Calculated properties

Compound; Symmetry; experiment; Method; Result
hafnium zirconium nitride (Hf5ZrN4); Pm; -; r2SCAN; "crystal density 12.43 g/cm3; average nearest-neighbor distance 2.261 Å; unit-cell parameter a 5.558 Å; cell length b 3.209 Å; c 8.003 Å; interaxial angle β in the conventional cell 103.3 °"
Al12 As2 P9 Sb1; Cm; -; r2SCAN; "crystal density 2.809 g/cm3; average nearest-neighbor distance 2.386 Å; unit-cell parameter a 6.812 Å; cell length b 11.80 Å; c 13.06 Å; interaxial angle β in the conventional cell 100.0 °"
Cd6 Mg1 S3 Se5 Zn1; Cm; -; PBE; "crystal density 4.784 g/cm3; average nearest-neighbor distance 2.551 Å; unit-cell parameter a 28.73 Å; cell length b 4.255 Å; c 7.375 Å; interaxial angle β in the conventional cell 104.9 °"
L12 Zr3Al; -; density 5.971 g/cm³ (X-ray density), a = 4.372 Å (Cu3Au type); PBEsol; "crystal density 6.145 g/cm3; average nearest-neighbor distance 3.063 Å; unit-cell parameter a 4.331 Å; average distance between Zr and its 12 nearest neighbours 3.063 Å; average distance between Al and its 12 nearest neighbours 3.063 Å"
rhenium tungsten molybdenum oxide (ReWMo2O12); I4mm; -; PBEsol; "crystal density 5.706 g/cm3; average nearest-neighbor distance 1.821 Å; unit-cell parameter a 7.517 Å; c 7.767 Å; average distance between W and its 5 nearest neighbours 1.876 Å; average distance between Re and its 5 nearest neighbours 1.851 Å"
aluminum indium gallium antimonide (AlIn2Ga2Sb5); P1; -; PBEsol; "crystal density 5.386 g/cm3; average nearest-neighbor distance 2.686 Å; unit-cell parameter a 6.286 Å; cell length b 7.679 Å; c 7.703 Å; average distance between In and its 4 nearest neighbours 2.813 Å"
Y3InGa3AlN8; C222; -; PBEsol; "crystal density 6.459 g/cm3; average nearest-neighbor distance 2.066 Å; unit-cell parameter a 6.602 Å; cell length b 8.573 Å; c 6.630 Å; average distance between In and its 6 nearest neighbours 2.328 Å"
Nb5 O4 S4 Ta1; Pm; -; PBE; "crystal density 5.878 g/cm3; average nearest-neighbor distance 2.241 Å; unit-cell parameter a 8.999 Å; cell length b 3.156 Å; c 9.148 Å; interaxial angle β in the conventional cell 114.4 °"
cadmium zinc selenide (Cd3ZnSe4); Amm2; -; r2SCAN; "crystal density 5.469 g/cm3; average nearest-neighbor distance 2.557 Å; unit-cell parameter a 4.244 Å; cell length b 8.519 Å; c 12.07 Å; average distance between Se and its 4 nearest neighbours 2.609 Å"
Fe2 S1 Te3; Pm; -; PBEsol; "crystal density 7.827 g/cm3; average nearest-neighbor distance 2.395 Å; unit-cell parameter a 5.011 Å; cell length b 3.731 Å; c 5.981 Å; interaxial angle β in the conventional cell 92.46 °"
molybdenum zirconium titanium nitride (Mo2ZrTi2N5); C2/m; -; r2SCAN; "crystal density 7.211 g/cm3; average nearest-neighbor distance 2.074 Å; unit-cell parameter a 9.782 Å; cell length b 4.300 Å; c 6.840 Å; interaxial angle β in the conventional cell 134.1 °"
indium aluminum oxide (InAlO3); Cm; -; PBEsol; "crystal density 5.534 g/cm3; average nearest-neighbor distance 1.901 Å; unit-cell parameter a 12.01 Å; cell length b 3.099 Å; c 6.395 Å; interaxial angle β in the conventional cell 106.8 °"